HSE06 hybrid DFT gives a Ga–vacancy defect pair (Ga_Zr–v_O) in monoclinic ZrO₂ (P2₁/c, monoclinic) (charge +2, spin 1/2, on the O site with 3 Zr at a mean 2.09 Å, about C1 symmetry, nucleus: Zr with 7 O at 2.04 to 2.28 Å, 4.7 Å from the atom with the most spin) a quadrupole coupling eQVzz/h of ⁹¹Zr of -29.8 MHz, a field-gradient asymmetry η of 0.13, a net spin on the atom (in its Voronoi cell) of 0.002 electrons, a net p spin on the atom (in its PAW sphere) of 0.001 electrons and a net d spin on the atom (in its PAW sphere) of 0.001 electrons.